PBEsol predicts that tetragonal CuMgO₂ (P4/mmm) (using the CuMnO₂ cell parameters) has a calculated band gap Eg of 0.00 eV. MACE-MPA-0 (machine-learned potential) gives trigonal NbVC (P3m1) a softest optical mode frequency at q = 0 (negative if unstable) of 166.4 cm⁻¹. PBE0@PBE gives tetragonal AlB₃N₄ (P4̄m2) (+3% (110) biaxial strain, out-of-plane dimension fixed) a calculated minimum direct band gap of 5.511 eV. PBEsol predicts that tetragonal ordered Ni₃Ga₀.₅Al₀.₅ (P4/mmm) has an average volume per atom of 10.9 Å^3/atom. PET-OMat-S (machine-learned potential) predicts that Cd8S3Te5 (P3m1) (+1% uniaxial strain along [0001]) has an average volume per atom of 32.5 Å^3/atom. PBE+D3 predicts that CdI2-type silicon disulfide (remark: doubtful: it includes the strain energy of another functional's geometry) has a total energy with respect to the Ibam structure of 83.35 meV/atom. PBE gives CaHfPd4P4 (C2/m) (+1% uniaxial strain along [010]) a unit-cell edge length a of 10.83 Å, a b of 4.051 Å, a cell parameter along the c axis of 8.273 Å, a volumetric mass density of 7.544 g/cm³, a ⟨dNN⟩ of 2.418 Å and a distance from palladium to the closest atom in its first coordination shell of 2.335 Å. PET-OMAD-S (machine-learned potential) gives WMo (Ama2) an average volume per atom of 15.7 Å^3/atom.